Calculated properties

compound	space group	theory	result
Hg2Zn3S2Se3	Imm2, #44	B3LYP	cell volume per atom 25 Å^3/atom
Mg3PtAg2	P4/mmm	SevenNet-0 (machine-learned potential)	C44 32.75 GPa; VRH Poisson's ratio 0.409